{"compound": "monoclinic HfO2", "system": "nearest-neighbor La_Hf–Cu_i pair, charge -1, spin 1/2, about C1 symmetry, nucleus: Hf with 7 O at 2.08 to 2.25 Å and 1 Cu at 2.59 Å, 2.59 Å from the atom with the most spin", "method": "r2SCAN on HSE06 geometries", "remark": "hardly checked against measurements for such a metal; this charge is never the stable one; the orbital term is left out, and may be large; the isotropic part lacks core polarization", "isotropic hyperfine coupling constant of ¹⁷⁷Hf [MHz]": 15.9, "axial part (A∥ − A_iso)/2 of the ¹⁷⁷Hf hyperfine tensor [MHz]": 5.89}
{"compound": "(101) surface of α-cristobalite SiO2 with a single-silanol density of 4.9 per nm²", "system": "one impact of a neutral 25 eV Ar atom, normal incidence aimed 0.60 Å from H and 1.31 Å from O, these being 0.1 Å above and 0.3 Å below the top respectively, slab at 0 K, at F_max on the projectile", "method": "r2SCAN molecular dynamics", "remark": "one trajectory, not a mean", "force felt by the impacting particle [eV/Å]": 13.5, "r_NN(projectile–H) [angstrom]": 1.71, "height of the topmost host atom minus that of the projectile [angstrom]": -0.79}
{"compound": "4H-SiC", "space_group": "P63mc", "system": "interstitial H next to interstitial O, net spin 1 μB at charge 0 and 0 μB at charge -1, in a metastable form at charge 0", "method": "HISS + one-dimensional multiphonon theory with HSE06 coupling", "remark": "one charge is never the lowest (negative U); other routes probably dominate; such values missed their lab check badly, and real capture can be far faster", "direct multiphonon-emission cross section for conduction-band electron capture at 300 K, q = 0 [cm²]": 4e-21, "hole trapping cross-section at 300 K, direct multiphonon mechanism, trap charge -1 before capture [cm²]": 7.1e-15}
{"compound": "amorphous Ga2O3", "system": "O atom (bonded to 3 Ga; 3.92 Å from the defect) at interstitial H (charge -1; as H on metal; nearest metals Ga at 1.6 Å, Ga at 2.0 Å, Ga at 3.1 Å, Ga at 3.6 Å and Ga at 3.6 Å)", "method": "HSE06 on r2SCAN geometries", "remark": "such values missed their lab check; a learned potential made the glass; usually not the lowest form at this charge", "oxygen-17 quadrupolar coupling C_Q [MHz]": 4.00}
{"compound": "O_i near the SiO2/Si0.5Ge0.5(001) interface, Si0.5Ge0.5 coherently strained to Si", "system": "0.1 Å into the Si0.5Ge0.5 from interface 1, 2 Si neighbours at charge 0, 2 Si at charge -2", "method": "TASK", "remark": "one site in one model; shallow levels aren't counted", "stable charge state across the Si0.5Ge0.5 band gap [e]": 0.00}
{"compound": "rhombohedral perovskite AlLaO3", "system": "Pd_La center", "method": "HSE", "nearest-neighbor Pd-O distance (charge state +1) [angstrom]": 1.87, "Pd dopant offset from the lattice site at q = +1 [angstrom]": 0.98, "nearest-neighbor Pd-O distance (charge state 0) [angstrom]": 2.04, "Pd dopant offset from the lattice site at q = 0 [angstrom]": 0.90, "nearest-neighbor Pd-O distance (charge state -1) [angstrom]": 2.16, "Pd dopant offset from the lattice site at q = -1 [angstrom]": 0.74}
{"compound": "Zn-Ti co-doped h-BN-like AlN (8.33% Zn, 8.33% Ti of cation sites), constrained to be planar", "system": "epitaxially strained to the (0001) plane of the wurtzite phase at -2% biaxial strain, single Al40Zn4Ti4N48 SQS", "method": "HSE06 on r2SCAN+rVV10 geometries", "remark": "not checked against measurements", "valence band maximum relative to that of the wurtzite film, aligned at the anions [eV]": 1.07, "E_CBM − E_CBM(wurtzite film), aligned at the anions [eV]": 0.46}
{"compound": "MgSe8Zn7", "space_group": "F-43m", "system": "Sb_Se center, ordered-alloy host, Wyckoff position 16e, coordinated by 4 Zn atoms (mean bond length 2.47 Å)", "method": "HSE", "remark": "the host's gap may be too narrow; not checked against measurements", "(0/+) CTL above the VBM [eV]": 0.41, "(0/+) CTL below the CBM [eV]": 2.09, "(−/0) CTL above the VBM [eV]": 1.11, "(−/0) CTL below the CBM [eV]": 1.39}
{"compound": "NH2/NH-terminated β-Si3N4(0001) (6.0 NH2 nm⁻², 6.0 NH nm⁻²)", "system": "band of the Si-N stretch of NH2 bonded to Si (mixed with the motion of the slab's own bonds; the higher in wavenumber of 2 such; 2 modes per cell) at the reacting site before the step N-H* + N-Hf(NH2)3* → (N)2Hf(NH2)2* + NH3 (earlier: HfCl4 binds at N-H and loses Cl as HCl, then NH3 replaces the grafted group's Cl with NH2, releasing HCl (three times)), 1.5 nm² per periodic cell", "method": "GGA-PBEsol", "remark": "not checked against measurements; less sure, as it couples to atoms that were held", "infrared intensity I_⊥ (per cell, field perpendicular to the surface plane) [km/mol]": 42}
{"compound": "bare Mo(110)", "system": "band of the symmetric Si-C stretch of CH3 bonded to Mo and Si (one mode per cell) at the reacting site after the step SiMe3(NMe2) → SiMe3* + NMe2*, 1.1 nm² cell", "method": "GGA-PBEsol", "remark": "such values missed their lab check in r2SCAN+rVV10; the product may have lower forms", "harmonic vibrational wavenumber ν̃ [1/cm]": 583}
{"compound": "an extra Sb atom in amorphous Ru50Ti50", "system": "relaxed from the largest voids, mean over sites", "method": "r²SCAN", "remark": "not checked against measurements; a learned potential made the glass", "E_sol (ref. bulk Sb) [eV]": 0.25, "dissolution energy at the saddle point of the lowest-barrier hop, relative to bulk Sb [eV]": 1.15}
{"compound": "amorphous GaZnO_x (Ga/Zn = 1/1)", "system": "O atom (bonded to 2 Ga and 2 Zn at 1.89 to 2.09 Å), pristine, quenched model 4", "method": "r²SCAN", "remark": "such values missed their lab check; a learned potential made the glass", "oxygen-17 quadrupolar coupling C_Q [MHz]": -2.57, "asymmetry parameter of the nuclear quadrupole interaction": 0.29}
{"compound": "clean GaN(11-20) surface", "system": "neutral S atom on N's site, in-plane supercell area 1.14 nm²", "method": "r2SCAN+rVV10", "Bader partial charge on sulfur in the outermost atomic layer [e]": -0.95, "S Bader charge, second atomic layer [e]": -1.04, "Bader partial charge on sulfur in the 3rd atomic layer [e]": -1.07, "atoms-in-molecules charge of S, fourth atomic layer [e]": -1.06, "atoms-in-molecules charge of S, fifth atomic layer [e]": -1.06}
{"compound": "amorphous GaZnO_x (Ga/Zn = 2/1)", "system": "O atom (bonded to 2 Ga and 1 Zn at 1.79 to 2.01 Å), pristine, quenched model 7", "method": "HSE06 on r2SCAN geometries", "remark": "such values missed their lab check; a learned potential made the glass", "oxygen-17 quadrupolar coupling C_Q [MHz]": -4.63}
{"compound": "monoclinic O2Zr", "system": "Pd_Zr center, spin-polarized, total moment 1 μB at charge state -3 and 0 μB at charge state -4", "method": "HSE", "remark": "it has rearranged away from the named sites; a lower electronic state was found; the host also self-traps holes; such energies were too low in their lab check", "vertical photoluminescence energy for hole capture at charge -4 [eV]": 2.74}
{"compound": "layered hexagonal (held flat) ZnO with Na on 16.7% of the cation sites and Ga on 16.7% of the cation sites", "system": "stress-free, one quasi-random Zn32Na8Ga8O48 cell", "method": "LDA", "remark": "not checked against measurements", "unit-cell edge length a [angstrom]": 3.435, "c [angstrom]": 4.350}
{"compound": "Sb_1 on Al(111)", "method": "RPBE", "remark": "the same calculation in r2SCAN+rVV10 missed its lab check on barriers", "ΔE_hop, easy direction [eV]": 0.219}
{"compound": "trivalent Si center back-bonded to two Si atoms and one O atom near the Si(001)/Al2O3 interface", "system": "0.6 Å into the Si from interface 2, the lower (001) face of Si against Al2O3, total charge 0, reaction: Si• + H2 → Si-H + H", "method": "LC-ωPBE", "remark": "one path at one site in one model; the same calculation in HSE06 missed its lab check", "asymptotic reaction energy (separated reactants to separated products) [eV]": 0.91}
{"compound": "am-InGaZnO4 with a surface OH concentration of 6.9 per nm²", "system": "W atom (in C8H19N2OW; bonded to 2 N and O, and to 2 O of the surface) of the adsorbed product of the step O-W(NtBu)2(NMe2)* + H2O → O-W(NtBu)2(OH)* + HNMe2 (earlier: W(NtBu)2(NMe2)2 binds at O-H and loses NMe2 as HNMe2), adsorbed at an areal density of 0.86/nm²", "method": "PBEsol ΔSCF on r2SCAN+rVV10 geometries", "remark": "its lab check passed, but had no case like this; one small patch, and a learned potential made the glass; the surface is metastable, as it has a lower form; its calibration, in a metal, may not carry over; the product may have lower forms; less sure for a transition metal in a compound", "binding energy E_b of the tungsten 4f7/2 level with respect to the vacuum level of the surface without adsorbates (calibrated to one measured line) [eV]": 38.57}
{"compound": "reaction of F⁻ with the Si(SiH3)3–Br cluster model of halogen-etched Si that breaks the Si–Br bond in water", "system": "associative attack at 1 molar etchant, with 3 more water molecules included explicitly", "method": "DLPNO-CCSD(T)/CBS//B3LYP-D4 plus ωB97M-V/SMD solvation", "remark": "this method missed its lab check; no saddle was found, so a constrained structure stands in for it", "ΔG(isolated reactants → transition state 2) for cleavage of the Si–Br bond at 25 °C [kJ/mol]": -28.2}
{"compound": "adsorbate-free Cu(100)", "system": "C atom (bonded to H, 2 C and Hf; one of 5 alike) of intact adsorbed HfCp(NMe2)3, adsorbed at an areal density of 0.99/nm²", "method": "RPBE ΔSCF on r2SCAN+rVV10 geometries", "remark": "its lab check passed, but had no case like this; the hole is probably overscreened in this small cell; a charge-transfer final state, so the main line may lie higher", "BE(C 1s) relative to the Fermi edge with single-line experimental calibration [eV]": 285.40}
{"compound": "amorphous GaZnO_x (Ga/Zn = 5/1)", "system": "O atom (of a hydroxyl; neighbours Ga at 1.83 Å (which has 4 O), Ga at 2.06 Å (5 O); H at 0.973 Å; 0.97 Å from the defect) at interstitial H (charge +1; as a hydroxyl; nearest metals Ga at 2.4 Å, Zn at 2.6 Å, Ga at 2.6 Å, Zn at 3.1 Å and Ga at 3.1 Å), spectral broadening 1 eV, measured ZnO peak used as the energy calibration standard", "method": "LAK with a full core hole on r2SCAN geometries", "remark": "not checked against measurements; a learned potential made the glass; includes a lasting rearrangement of the glass", "maximum cross-section σ_max of the 1st of 3 O K-edge absorption peaks [Mb]": 1.61, "peak absorption cross section at the oxygen K edge (2nd peak out of 3) [Mb]": 0.66, "σ_peak (O K-edge XAS, peak 3 of 3) [Mb]": 0.75}
{"compound": "Ru", "space_group": "P6_3/mmc", "system": "tin atoms randomly occupying ruthenium lattice sites, defect-to-lattice-site ratio 12.0:100", "method": "r2SCAN on PBEsol geometries", "electronic density of states at the Fermi energy, N(E_F) [states/(eV atom)]": 0.83}
{"compound": "InP", "system": "Cr_In center, spin-polarized, total moment 2 μB at charge state +1 and 3 μB at charge state 0", "method": "HSE", "remark": "may be a broken-symmetry spin state; such values missed their lab check", "relaxation energy in charge state +1, from the equilibrium geometry of charge state 0 [eV]": 0.18, "Huang–Rhys factor for lattice relaxation after the charge-state change 0 → +1, evaluated in charge state +1": 11, "effective phonon energy ħΩ in charge state +1, along the +1/0 configuration coordinate [meV]": 15, "relaxation energy in charge state 0, from the equilibrium geometry of charge state +1 [eV]": 0.20, "Huang–Rhys factor for lattice relaxation after the charge-state change +1 → 0, evaluated in charge state 0": 12, "effective phonon energy ħΩ in charge state 0, along the +1/0 configuration coordinate [meV]": 16}
{"compound": "zinc-blende AlSb", "system": "bismuth dopant on an aluminum site, dopant-favourable growth limit, (Δμ_Bi, Δμ_Al) = (-0.03, -0.48) eV with respect to the elements", "method": "r2SCAN+rVV10 with HSE06 band edges", "remark": "not checked against measurements", "defect formation energy ΔH_D,q (q = +2, E_F = E_V) [eV]": 0.41, "defect formation energy ΔH_D,q (q = +1, E_F = E_V) [eV]": 0.62, "defect formation energy ΔH_D,q (q = 0, E_F = E_V) [eV]": 1.34, "defect formation energy ΔH_D,q (q = -1, E_F = E_V) [eV]": 3.29, "defect formation energy ΔH_D,q (q = -2, E_F = E_V) [eV]": 5.14, "energy of defect formation with the Fermi level at the gap centre [eV]": 1.34}
{"compound": "CoO (100) surface, no adsorbates", "system": "ligand transfer O* + SF4 → O-SF3* + F*, which hands F to a top Co atom (originally bonded to 5 O), 1.42 nm² slab cell", "method": "HSE06-D3(BJ)//r2SCAN+rVV10", "remark": "not checked against measurements; a higher saddle may lie on the way; includes a rearrangement of the surface", "activation energy of the reverse reaction [eV]": 0.44}
{"compound": "cleavage of the scandium-nitrogen (Sc-N) bond of the ScN model cluster Sc(OH)F(H2O)-NHSc(OH)2(H2O) by H2O2 in water, the O-O bond of H2O2 remaining whole", "system": "3 additional explicit waters, etchant concentration 1 mol/L, via initial coordination of the entering group to the metal", "method": "PBE0-D3(BJ)/SMD//B3LYP-D4", "remark": "this method missed its lab check; the metal has fewer neighbors than in many solids, so may react far more easily than its film; the metal may hold too few waters; ωB97M-V's barriers on metals are below measured ones; forms with a further bridge, which can be much lower, were left out", "activation free energy at 25 °C (largest rise from the reactants or any earlier minimum, on or off the pathway) [kJ/mol]": 45.6, "log10 of the pseudo-first-order Eyring rate constant per bond in s⁻¹ at 25 °C and 1 mol/L etchant": 4.8}
{"compound": "bulk crystalline ZnF2", "space_group": "P42/mnm", "system": "etch reaction ZnF2(s) + NMe3(g) → ZnF2(NMe3)(g)", "method": "ωB97M-V//r2SCAN+rVV10", "remark": "only r2SCAN+rVV10 has a lab check's verdict", "total reaction energy per atom removed [eV]": 1.64}
{"compound": "surface dissociation step Hf(NH2)F2* + * → Hf(NH2)F* + F* on Hf/N-terminated HfN(100)", "method": "r2SCAN+rVV10//rev-vdW-DF2", "remark": "this method puts whole depositions too far uphill", "ΔE_rxn (species adsorbed separately) [eV]": 0.13}
{"compound": "polar Pca2₁ phase of HfO2 with 6.25 cat.% Gd and compensating vacancies on 1.56% of O sites", "system": "(001) layer under equibiaxial strain of -2%, one Hf30Gd2O63 special quasi-random cell, domain-wall-free switching through Pbcm with oxygen displaced across the cation layers", "method": "GGA-PBEsol", "remark": "not checked against measurements", "activation barrier for ferroelectric switching [meV per formula unit]": 139.3, "ΔE between final and initial polarization states, E_final − E_initial, with dopants kept on their original sites [meV per formula unit]": 2.8, "ferroelectric polarization P_s along c, half of the total reversal 2P_s [μC/cm²]": 66.4}
{"compound": "adsorbate-free W(110)", "system": "C atom (in CO; bonded to O, and to 2 W of the surface) of the adsorbed product of the step Co(C5H5)(CO)* → Co(C5H5)* + CO* (earlier: CoCp(CO)2 dissociates at its bond to CO), adsorbed at an areal density of 0.88/nm²", "method": "PBEsol ΔSCF on r2SCAN+rVV10 geometries", "remark": "its lab check passed, but had no case like this; the product may have lower forms", "BE(C 1s) relative to the Fermi edge with single-line experimental calibration [eV]": 285.14}
{"compound": "regular Hf atom (as a self-trapping site) near the interface of HfO2/SiO2 on Si(110)", "system": "in amorphous HfO2, 1.8 Å away from interface 3, which is the second interface between SiO2 and HfO2, with 5 bonds to O", "method": "HSE", "remark": "one site in one model", "net magnetic moment (spin only) in charge state 0 [μB]": 0.00}